HSE06 gives CuBS2 (P21) (-0.75% uniaxial strain along [001]) (remark: doubtful) a mean electron effective mass of 0.92 electron masses.
r2SCAN predicts that Mg₂PtO₄ (Cmmm) (remark: doubtful) has a mean electron effective mass of 0.74 electron masses.
PBEsol gives Na₂SeO₄ (Cmcm) (under uniaxial strain of -1.5% in the [010] direction) a mean electron effective mass of 0.55 electron masses.
r2SCAN predicts that ScGaF₆ (R3̄) (remark: doubtful: two programs disagree under PBEsol) has a mean electron effective mass of 1.93 electron masses.
EV93 gives HgIn₄P₄Se (R3m) a mean electron effective mass of 0.08 electron masses.
HSE06 predicts that Ba₂MnP₂O₈ (C2/m) ((001)-plane biaxial strain: -0.8%) has a mean electron effective mass of 0.87 electron masses.
HSE06 predicts that YLa₃O₆ (R3̄) has a mean electron effective mass of 0.55 electron masses.
HSE06 predicts that SbInF₆ (R3̄) ((0001)-plane biaxial strain: -2.25%) (remark: doubtful: it relaxed to a cell whose proportions differ from the given one's by over 8%) has a mean electron effective mass of 0.56 electron masses.
r2SCAN predicts that Sc₂STe₂ (Cm) (remark: doubtful: the gap is so narrow that the bands may be inverted) has a mean electron effective mass of 0.60 electron masses.
r2SCAN+D4 gives C5H10CdN4O4S2 (P212121) (at 6 GPa) a mean electron effective mass of 3.17 electron masses.
GLLB-SC predicts that MgHgCdTe3 (P3m1) has a mean electron effective mass of 0.07 electron masses.
r2SCAN predicts that KBaP (F4̄3m) ((110)-plane biaxial strain: +2.4%) has a mean electron effective mass of 0.27 electron masses.
vdW-DF-cx predicts that Ba₃HfGeO₇ (I4mm) has a mean electron effective mass of 0.60 electron masses.
HLE17 gives PbCd₃SeTe₃ (Pmm2) ((001)-plane biaxial strain: +0.5%) a mean electron effective mass of 0.48 electron masses.
HSE06 gives MgK₂SiSe₄ (I4̄2m) a mean electron effective mass of 0.29 electron masses.
PBEsol predicts that AlGaNb2O8 (Cm) (remark: doubtful) has a mean electron effective mass of 1.41 electron masses.